{"compound": "o-hafnium oxide", "space_group": "Pca21, #29", "system": "carbon dopant on an oxygen site (C_O), charge -1, spin 1/2, on the O site with 4 Hf at a mean 2.18 Å, about C1 symmetry, nucleus: O with 4 Hf at 2.12 to 2.26 Å, 2.53 Å from the atom with the most spin", "method": "r2SCAN on HSE06 geometries", "remark": "the electron may be partly the host's own", "¹⁷O quadrupole coupling constant [MHz]": -1.13, "integrated spin magnetization in the atom's Voronoi volume [electrons]": 0.067}
{"compound": "α-quartz silica", "space_group": "P3221, #154", "system": "phosphorus–hydrogen complex (P_Si–H_i), charge -1, spin 1/2, about C1 symmetry, nucleus: O with 1 Si at 1.59 Å and 1 P at 1.72 Å, 1.72 Å from the atom with the most spin", "method": "r2SCAN on HSE06 geometries", "remark": "this charge is never the stable one", "¹⁷O quadrupole coupling constant [MHz]": -5.59, "integrated spin magnetization in the atom's Voronoi volume [electrons]": 0.071}
{"compound": "alpha-alumina", "space_group": "R-3c, #167", "system": "iron dopant on an aluminum site (Fe_Al), charge -2, spin 3/2, about C3 symmetry, nucleus: O with 4 Al at 1.85 to 1.97 Å, 3.23 Å from the atom with the most spin, mean of 3 alike", "method": "r2SCAN on HSE06 geometries", "¹⁷O quadrupole coupling constant [MHz]": 2.22, "integrated spin magnetization in the atom's Voronoi volume [electrons]": 0.003}